{"formula": "FePt", "sg": "Pmma", "lab value": "FePt (CuAuI type, P4/mmm): ordered moment 2.8 μB (for Fe, 300 K, ordered, moment parallel to c, neutron diffraction)", "xc": "r2SCAN", "average DOS within approximately ±0.4 eV of the Fermi level [states/eV per atom]": 0.711, "highest spin magnetic moment among all atomic sites [μB]": 3.201}
{"formula": "In5GaP4Sb2", "sg": "Pmm2", "case": "(010) biaxial strain, ε = -0.8%", "xc": "BEEF-vdW", "computed band-gap energy [eV]": 0.00}
{"formula": "CsNaBr2", "sg": "P4/nmm", "case": "(001) biaxial strain, ε = +1.5%", "xc": "mTASK", "computed lowest direct bandgap [eV]": 8.595}
{"formula": "LiKPb2Cl6", "sg": "R3", "case": "at the lattice parameters of LiAgPb2Cl6", "xc": "PBEsol", "strong-absorption edge at α = 10 × 10⁴ cm⁻¹ [eV]": 3.737, "optical reflectivity at a wavelength of 589 nm [%]": 14.44, "refractive index n (λ = 589 nm)": 2.226, "optical constant k at λ = 589 nm": 0.000, "refractive index n (λ = 193 nm)": 1.401, "optical constant k at λ = 193 nm": 1.092}